According to r²SCAN, the (101) surface of ZrReSi in Pnma has a vacuum work function of 3.6 eV.
At the GGA-PBEsol level, the (001) facet of tetragonal V4BeC4 in I4/m, No. 87 shows a vacuum work function of 4.3 eV.
According to r²SCAN, the (0001) facet of trigonal MnCr6VTe12 in P312, No. 149 has a vacuum work function of 4.5 eV.
According to r²SCAN, the (100) facet of orthorhombic WIr in Pnma, No. 62 has a vacuum work function of 4.7 eV.
At the r²SCAN level, the (100) facet of cubic V2MoIn in Fm-3m, No. 225 shows a vacuum work function of 4.1 eV.
According to r²SCAN, the (110) facet of cubic VRuAs in F-43m, No. 216 has a vacuum work function of 4.2 eV.
At the r2SCAN+rVV10 level, the (10-14) facet of rhombohedral Pd3Sn2S2 in R-3m, No. 166 shows a vacuum work function of 4.7 eV.
At the r²SCAN level, the (001) facet of monoclinic Ta11Te4 in P2/m, No. 10 shows a vacuum work function of 4.5 eV.
According to r²SCAN, the (0001) facet of rhombohedral Ni4Sb3Te2 in R-3m, No. 166 (no spin) has a vacuum work function of 4.7 eV.
According to r²SCAN, the (211) facet of tetragonal Ca4MgNiSi2 in I4/mcm, No. 140 (no spin) has a vacuum work function of 2.4 eV.
At the r2SCAN+rVV10 level, the (331) facet of cubic NbFe2 in Fd-3m, No. 227 shows a vacuum work function of 4.0 eV.
At the r²SCAN level, the (001) facet of tetragonal TiVN2 in I41/amd, No. 141 shows a vacuum work function of 3.0 eV.
At the r²SCAN level, the (331) facet of cubic Ti2CrMn in Fm-3m, No. 225 shows a vacuum work function of 3.8 eV.
According to r²SCAN, the (010) facet of orthorhombic Co2NiAs in Cmcm, No. 63 has a vacuum work function of 4.6 eV.
At the r²SCAN level, the (10-11) surface of ZrNb2N2 in P63/mmc shows a vacuum work function of 3.6 eV.
At the r²SCAN level, the (111) surface of L12 HfPt3 in Pm-3m shows a vacuum work function of 5.2 eV.
At the r2SCAN+rVV10 level, the (21-30) facet of trigonal InPa2S6 in P-3, No. 147 shows a vacuum work function of 5.1 eV.
According to r²SCAN, the (10-13) facet of hexagonal MnPdGa in P63/mmc, No. 194 has a vacuum work function of 4.2 eV.
At the r²SCAN level, the (10-14) facet of rhombohedral Ta3B in R-3c, No. 167 shows a vacuum work function of 3.8 eV.
According to r²SCAN, the (211) facet of cubic Mn2WSi in Fm-3m, No. 225 (no spin) has a vacuum work function of 4.3 eV.
According to r²SCAN, the (111) facet of orthorhombic W2GeSi3 in Pmma, No. 51 has a vacuum work function of 5.1 eV.
According to r²SCAN, the (110) facet of tetragonal Ga2IrO6 in P42/mnm, No. 136 has a vacuum work function of 6.9 eV.
According to r²SCAN, the (101) facet of orthorhombic Ti3BC2 in Cmcm, No. 63 has a vacuum work function of 4.2 eV.
At the r²SCAN level, the (111) facet of cubic Y3TiPd12 in Im-3m, No. 229 shows a vacuum work function of 4.2 eV.